ZnCd3Te4 [P3m1] by r2SCAN+D3(BJ)-ATM -> electron band mass 0.10 m₀
MgAlInSe4 [Imma, orthorhombic] by PBEsol -> electron band mass 0.34 m₀
ordered YSc0.5In0.5N2 [P4/mmm, tetragonal] by r²SCAN (remark: doubtful: the gap is so narrow that the bands may be inverted) -> electron band mass 0.07 m₀
BeZn5S4Te2 [Cm, monoclinic] by PBEsol+D3(BJ) -> electron band mass 0.16 m₀
CuCdGaS3 [Cm, monoclinic] by SCAN -> electron band mass 0.13 m₀
ordered In0.5Ga0.25Al0.25Sb [I-4, tetragonal] by HSE06 -> electron band mass 0.04 m₀
RbCaCO3F [P-6m2] by r2SCAN+D3(BJ) -> electron band mass 0.57 m₀
Ca3In2O6 [I4/mmm, tetragonal] by HSE06 -> electron band mass 0.34 m₀
Na2LaBiS4 [P2/m, monoclinic] by WC (remark: doubtful) -> electron band mass 0.39 m₀
Sr4MgS5 [I4/mmm, tetragonal] by SOGGA11 -> electron band mass 0.45 m₀
Mg3Hg3Se2S4 [Cm] by OFR2 -> electron band mass 0.14 m₀
CdZn5S5Se [P3m1, trigonal] by PBEsol -> electron band mass 0.15 m₀
AlSiTe3 [C2/m, monoclinic] by LDA -> electron band mass 0.41 m₀
CsBrI2 [R-3m, rhombohedral] by vdW-DF-cx -> electron band mass 0.65 m₀
TiAuGa [F-43m, cubic] by LMBJ -> electron band mass 0.82 m₀
GaAl2BN4 [Pm, monoclinic] by PBEsol -> electron band mass 0.41 m₀
ordered Sr0.5Ca2.5GeO [I4/mmm, tetragonal] by HSE06 -> electron band mass 0.06 m₀
Bi7SbO12 [P1] by r2SCAN+D3(BJ) -> electron band mass 0.58 m₀
Ba3TaN3 [Cmcm, orthorhombic] by SG4 -> electron band mass 0.37 m₀
Mg3Zn3Se5Te [P3m1, trigonal] by PBEsol -> electron band mass 0.13 m₀
HfSiC2 [P6_3mc, hexagonal] by TASK -> electron band mass 0.34 m₀
Lu2ScBiO6 [R3, rhombohedral] by PBEsol -> electron band mass 2.18 m₀
Al2SiSe [I-42d, tetragonal] by PBEsol -> electron band mass 0.35 m₀
Ra3Sr3S2O4 [P-1, triclinic] by PBEsol -> electron band mass 0.54 m₀